First-principles data

PBE+D3(BJ) run on W4Se7Te (#8), neutral Se_W defect (site 4 of 4), 24-atom cell, from the pure elements finished: formation energy = 3.98 eV
DFT (PBE) run on rock-salt sodium bromide (#225), (110) surface plane, 6.4 Å film finished: surface energy = 0.27 J/m²; vs expt.: NaBr (Fm-3m): surface energy 0.178 J/m² ((001) face, extrapolated to 0 K, cleavage or contact angle)